Simulation summary

Calculations on the reaction MoOCl3(g) + 3/2 H2O(g) → Mo(s) + 5/4 O2(g) + 3 HCl(g), per Mo atom deposited with RPBE//rev-vdW-DF2 (remark: this method missed its lab check, putting depositions too far uphill) yield an electronic contribution to the reaction energy of 6.55 eV, a Gibbs free energy of reaction at 200 °C and 1 bar partial pressure of each gas of 5.39 eV, a Gibbs free energy of reaction at 300 °C and 1 bar partial pressure of each gas of 5.20 eV and a Gibbs free energy of reaction at 400 °C and 1 bar partial pressure of each gas of 5.02 eV.
Calculations on In_6 on monolayer h-BN (no chemical reaction with the support) with rev-vdW-DF2 (remark: the same calculation in r2SCAN+rVV10 missed its lab check) yield an energy of the heaped or upright form less the flat-lying form of -0.14 eV.
With DFT-r2SCAN, we obtain for a Ga atom (bonded to 4 O at 1.81 to 1.87 Å) in amorphous Ga-Zn-O with Ga:Zn = 5:1 (no defects, quench #1) (remark: such values missed their lab check; a learned potential made the glass; the sign means little, as η is near 1) a nuclear quadrupole coupling constant C_Q of ⁷¹Ga of -11.0 MHz and an EFG asymmetry parameter η of 0.90.
With ωB97X-D3(BJ), we obtain for gaseous Nb(OMe)3⁻ (doublet, anion of: trimethoxoniobium) a zero-point energy of 3.339 eV.